With HSE06, we obtain for Cu2ZnGeTeSe3 (P1, triclinic) a volume of 23.4 Å³ per atom. Calculations on PbCdSeTe (R3m, rhombohedral) with PBEsol yield a formation energy of -0.39 eV per atom.